First-principles data

- PrAuSn (space group P63mc): r²SCAN ε2 at 3 eV excluding the intraband (Drude) term 13, ε2 at 5 eV excluding the intraband (Drude) term 7.9
- ZrAgIn (space group P63/mmc): r²SCAN ε2 at 0.5 eV excluding the intraband (Drude) term 12, ε2 at 0.75 eV excluding the intraband (Drude) term 23, ε2 at 1 eV excluding the intraband (Drude) term 21, ε2 at 1.25 eV excluding the intraband (Drude) term 21, ε2 at 1.5 eV excluding the intraband (Drude) term 27, ε2 at 2 eV excluding the intraband (Drude) term 15
- Ti3MoNi (space group Cmcm): r²SCAN ε2 at 3 eV excluding the intraband (Drude) term 21, ε2 at 5 eV excluding the intraband (Drude) term 11
- Ta5VRh2 (space group P-4m2): r²SCAN ε2 at 0.5 eV excluding the intraband (Drude) term 94, ε2 at 0.75 eV excluding the intraband (Drude) term 72, ε2 at 1 eV excluding the intraband (Drude) term 52, ε2 at 1.25 eV excluding the intraband (Drude) term 46, ε2 at 1.5 eV excluding the intraband (Drude) term 46, ε2 at 2 eV excluding the intraband (Drude) term 40
- Fe3Ni (space group I4/mmm): r²SCAN ε2 at 0.5 eV excluding the intraband (Drude) term 36, ε2 at 0.75 eV excluding the intraband (Drude) term 28, ε2 at 1 eV excluding the intraband (Drude) term 24, ε2 at 1.25 eV excluding the intraband (Drude) term 21, ε2 at 1.5 eV excluding the intraband (Drude) term 20, ε2 at 2 eV excluding the intraband (Drude) term 22
- Sc8P3Te4Se (space group R-3m): r²SCAN ε2 at 0.5 eV excluding the intraband (Drude) term 21, ε2 at 0.75 eV excluding the intraband (Drude) term 8.9, ε2 at 1 eV excluding the intraband (Drude) term 5.1, ε2 at 1.25 eV excluding the intraband (Drude) term 5.4, ε2 at 1.5 eV excluding the intraband (Drude) term 9.2, ε2 at 2 eV excluding the intraband (Drude) term 8.8
- WAl6Ge (space group Pm-3): r²SCAN ε2 at 3 eV excluding the intraband (Drude) term 35, ε2 at 5 eV excluding the intraband (Drude) term 10
- Nb3RuB7 (space group Cmcm): r²SCAN ε2 at 3 eV excluding the intraband (Drude) term 14, ε2 at 5 eV excluding the intraband (Drude) term 10
- Ca5AgZn4 (space group P4/mmm): r²SCAN ε2 at 0.5 eV excluding the intraband (Drude) term 43, ε2 at 0.75 eV excluding the intraband (Drude) term 17, ε2 at 1 eV excluding the intraband (Drude) term 7.9, ε2 at 1.25 eV excluding the intraband (Drude) term 5.8, ε2 at 1.5 eV excluding the intraband (Drude) term 4.5, ε2 at 2 eV excluding the intraband (Drude) term 5.8
- Y5Rh4Ir (space group P4/mmm): r²SCAN ε2 at 0.5 eV excluding the intraband (Drude) term 88, ε2 at 0.75 eV excluding the intraband (Drude) term 53, ε2 at 1 eV excluding the intraband (Drude) term 34, ε2 at 1.25 eV excluding the intraband (Drude) term 21, ε2 at 1.5 eV excluding the intraband (Drude) term 15, ε2 at 2 eV excluding the intraband (Drude) term 8.6
- LaGa2Al6 (space group P4/mmm): r²SCAN ε2 at 0.5 eV excluding the intraband (Drude) term 79, ε2 at 0.75 eV excluding the intraband (Drude) term 75, ε2 at 1 eV excluding the intraband (Drude) term 62, ε2 at 1.25 eV excluding the intraband (Drude) term 54, ε2 at 1.5 eV excluding the intraband (Drude) term 56, ε2 at 2 eV excluding the intraband (Drude) term 39
- Zr8C3As2N3 (space group P-3m1): r²SCAN ε2 at 3 eV excluding the intraband (Drude) term 9.2, ε2 at 5 eV excluding the intraband (Drude) term 8.1
- Pt2AsTe (space group R3m): r2SCAN+rVV10 ε2 at 0.5 eV excluding the intraband (Drude) term 36, ε2 at 0.75 eV excluding the intraband (Drude) term 41, ε2 at 1 eV excluding the intraband (Drude) term 43, ε2 at 1.25 eV excluding the intraband (Drude) term 44, ε2 at 1.5 eV excluding the intraband (Drude) term 35, ε2 at 2 eV excluding the intraband (Drude) term 19
- Zn5Al (space group P4/mmm): r²SCAN ε2 at 3 eV excluding the intraband (Drude) term 12, ε2 at 5 eV excluding the intraband (Drude) term 1.6
- La3Ag4Sn2Ge2 (space group Immm): r²SCAN ε2 at 3 eV excluding the intraband (Drude) term 16, ε2 at 5 eV excluding the intraband (Drude) term 7.4
- Y3NbN4 (space group Cmmm): r²SCAN ε2 at 0.5 eV excluding the intraband (Drude) term 23, ε2 at 0.75 eV excluding the intraband (Drude) term 4.3, ε2 at 1 eV excluding the intraband (Drude) term 2.3, ε2 at 1.25 eV excluding the intraband (Drude) term 4.3, ε2 at 1.5 eV excluding the intraband (Drude) term 9.0, ε2 at 2 eV excluding the intraband (Drude) term 3.1